Computed values

| Compound | Case | Theory | Remark | Energy to move that N into the electrode [eV] |
|---|---|---|---|---|
| short-circuited IrAl(110)/wurtzite AlN(0001)/IrAl(110) capacitor | 8 cation planes thick, CsCl-type IrAl strained to fit the film, abrupt single-domain model, polarized from bottom to top, with one N moved from the film's outermost layer into the electrode at the bottom interface, one per 83 Å², neutral cell | RPBE on r2SCAN+rVV10 geometries | not checked against measurements; the electrode is strained by up to 5.8%; an electrode reconstructed | 3.82 |
| a shorted capacitor of wurtzite AlN (0001) between Mo(110) electrodes | 8 cation planes thick, bcc Mo strained to fit the film, abrupt single-domain model, polarized from bottom to top, with one N moved from the film's outermost layer into the electrode at the bottom interface, one per 42 Å², neutral cell | LDA on r2SCAN+rVV10 geometries | not checked against measurements; includes the electrode's rearranging | 2.53 |